Calculated properties

interstitial C near the interface between nitrided SiO$_{2}$ and the polar faces of 4H-SiC, 1.2 Å into the amorphous SiO2 from interface 1, the Si face, (0001), of 4H-SiC against nitrided SiO2, bonded to 1 C + 1 H at charge +2, bonded to 1 C + 1 H + 2 Si at charge -2 | DFT-r2SCAN (remark: one site in one model; the defect moves or rebonds away from this site; not converged with the cell's size; the same calculation in HSE06 missed its lab check) | thermodynamic transition level ε(+2/+1) relative to the 4H-SiC valence band maximum 0.25 eV